Calculated properties

1. amorphous In-Zn oxide (In:Zn = 1:3), Zn atom (bonded to 4 O; 3.55 Å from the defect) at an O vacancy (charge 0; the missing O was bonded to 2 In and 2 Zn; nearest metals In at 1.7 Å, Zn at 2.3 Å, In at 2.5 Å, Zn at 2.6 Å and Zn at 3.1 Å): LAK on r2SCAN geometries (remark: such values missed their lab check; a learned potential made the glass; it may ionize in a larger cell; includes a lasting rearrangement of the glass; the sign means little, as η is near 1) ⁶⁷Zn quadrupolar coupling constant C_Q 6.6 MHz
2. amorphous 2:1:1 indium-gallium-zinc oxide, Zn atom (bonded to 4 O; 3.56 Å from the defect) at an O vacancy (charge +2; the missing O was bonded to 2 In, 1 Ga and 1 Zn; nearest metals Zn at 2.2 Å, Ga at 2.4 Å, In at 2.4 Å, In at 2.6 Å and Zn at 3.5 Å): HSE06 on r2SCAN geometries (remark: such values missed their lab check; a learned potential made the glass) ⁶⁷Zn quadrupolar coupling constant C_Q -20.0 MHz